First-principles data

r2SCAN meta-GGA run on MgSnP2 (I-42d) finished: average on-site IFC (Mg) = 101 N/m, average on-site IFC (Sn) = 186 N/m, average on-site IFC (P) = 155 N/m
r2SCAN+rVV10 run on hexagonal ordered W0.75Mo0.25SeS (#187), temperature: 300 K finished: phonon frequency below which 50% of the heat is carried for a grain size of 100 nm = 101 1/cm, phonon frequency below which 90% of the heat is carried for a grain size of 100 nm = 144 1/cm